Simulation summary

Task: estimate the HSE06+D3(BJ) result for C2H5N3O3 (space group Cc, #9).
Answer: calculated VBM–CBM gap 4.58 eV

Q: What does HSE06+D3 give for BiSc2SbSe6 (space group Cm, #8) (shear strain of +1.5% between the [001] and [010] directions) (remark: doubtful: the k-points may have missed a band edge, or a crossing of bands)?
A: The calculated VBM–CBM gap is 1.47 eV.

Q: What does RPA@r²SCAN give for RuLiO3 (space group R-3c, #167)?
A: The E_f is -1.28 eV per atom.

Q: What does GGA-PBEsol give for Mn3Ni (space group P-4m2)?
A: The cell volume per atom is 10.4 A^3/atom.

Q: What does HSE06 hybrid DFT give for PtRh2Lu3 (space group P4/mmm, #123) (remark: without LO-TO splitting)?
A: The ω_max(Γ) is 153 cm^-1.

Q: What does r2SCAN meta-GGA give for NbTi5 (space group Amm2, #38)?
A: The DOS within ~0.2 eV of EF is 1.184 states/eV per atom.

Task: estimate the r²SCAN+D3(BJ) result for Pt4SnS10 (space group C2/m, #12).
Answer: calculated VBM–CBM gap 1.10 eV

Q: What does r2SCAN meta-GGA give for Ag2SbScSe4 (space group Ama2, #40) (with the lattice vectors of Ag2SbGaSe4)?
A: The calculated VBM–CBM gap is 0.43 eV.

Q: What does vdW-DF2 give for TiIrScSi2 (space group C2/m, #12)?
A: The calculated VBM–CBM gap is 0.00 eV.

Task: estimate the GGA-PBEsol result for In2TlCsICl3 (space group Pm, #6).
Answer: average electron effective mass 0.52 m₀

Q: What does BEEF-vdW give for Ga4Ir2Mn (space group R-3m, #166)?
A: The DOS within ~0.2 eV of EF is 0.349 states/eV per atom, the spin polarization near the Fermi level is -19.44 % and the largest single-site spin moment (m_max) is 3.332 μB.

Q: What does DFT-LDA give for HfTe2 (space group P6_3mc, #186) (-0.8% isotropic strain within the (0001) plane)?
A: The calculated VBM–CBM gap is 0.00 eV.

Q: What does GFN1-xTB (tight binding) give for Al4Ga2P5As (space group Cm, #8) (+2% isotropic strain within the (001) plane)?
A: The cell volume per atom is 22.3 A^3/atom.

Task: estimate the PBEsol+D3 result for InGeO3 (space group P-31m, #162) (remark: doubtful: it includes the strain energy of another functional's geometry).
Answer: E_f -1.57 eV per atom

Q: What does rVV10 give for SnHgSeTe (space group Amm2, #38)?
A: The cell volume per atom is 30.3 A^3/atom.

Task: estimate the r2SCAN meta-GGA result for Ag2GeS2Te (space group Imm2, #44) (shear strain of +1.5% between the [001] and [100] directions).
Answer: calculated VBM–CBM gap 0.39 eV

Task: estimate the GGA-PBEsol result for TaSbO5 (space group Pmc2_1, #26).
Answer: E_f -2.10 eV per atom

Q: What does HSE06 hybrid DFT give for PbHgLa (space group P6_3mc, #186)?
A: The DOS within ~0.2 eV of EF is 0.567 states/eV per atom, the modulus of rigidity (Hill average) is 19.19 GPa, the modulus of elasticity (Hill average) is 51.17 GPa, the elastic constant C11 is 79.09 GPa, the elastic constant C12 is 58.32 GPa and the elastic constant C13 is 31.34 GPa.

Q: What does r2SCAN meta-GGA give for GaY3Se2 (space group Immm, #71) (at p = 1.5 GPa)?
A: The unit-cell parameter a is 3.985 Å, the b-axis length is 5.782 Å, the lattice parameter c is 12.58 Å, the density is 5.664 g/cc, the average nearest-neighbor distance is 2.880 Å and the smallest first-neighbour distance of selenium is 2.892 Å.

Task: estimate the PBEsol+SOC result for α-O (space group C2/m, #12) (ε = +2% along [010], all other strain components zero).
Answer: largest single-site spin moment (m_max) 0.806 μB and maximum absolute m_orb over all atomic sites 0.001 μB

Task: estimate the HSE06 hybrid DFT result for AlGaScN3 (space group P3m1, #156) (shear strain of +1.8% between the [0001] and [11-20] directions).
Answer: calculated VBM–CBM gap 2.50 eV

Task: estimate the PET-OMAD-S (machine-learned potential) result for ZnHg4S5 (space group P3m1).
Answer: cell volume per atom 24.0 A^3/atom

Task: estimate the GGA-PBEsol result for HfGeO4 (space group Cmmm, #65).
Answer: static dielectric constant κ 20.4

Q: What does HISS give for SnCuRhTi (space group F-43m, #216) (remark: doubtful: the gap is so narrow that the bands may be inverted)?
A: The average electron effective mass is 1.09 m₀.

Q: What does rVV10 give for C17H22B10 (space group P-1, #2) (remark: doubtful)?
A: The average electron effective mass is 5.57 m₀.

Q: What does PET-OMat-S (machine-learned potential) give for Sb4MnSe8 (space group R-3m, #166)?
A: The E_f is -0.22 eV per atom.

Task: estimate the PBEsol+U result for a nanosheet of CrOCl (uniaxial strain of +0.5% in the sheet plane, transverse to the shortest primitive vector).
Answer: largest single-site spin moment (m_max) 3.057 μB, E_strained − E_unstrained 0.242 meV atom⁻¹ and uniaxial stress as force per unit width (positive for tension) 0.896 N/m

Task: estimate the GGA-PBEsol result for W2NiCoP4 (space group P-3m1, #164) (at p = 3 GPa).
Answer: cell volume per atom 12.9 A^3/atom

Task: estimate the GGA-PBEsol result for SiPb (space group I-4m2, #119).
Answer: cell volume per atom 23.3 A^3/atom

Task: estimate the GGA-PBEsol result for ScAu4Sn (space group F-43m).
Answer: DOS within ~0.2 eV of EF 0.501 states/eV per atom

Task: estimate the r²SCAN+D4 result for Zn5MgS4Se2 (space group P3m1, #156) (at p = 3 GPa).
Answer: average electron effective mass 0.19 m₀

Q: What does GGA-PBEsol give for IrLaSbO6 (space group P312, #149) (-4.5% isotropic strain within the (0001) plane)?
A: The cell volume per atom is 13.4 A^3/atom.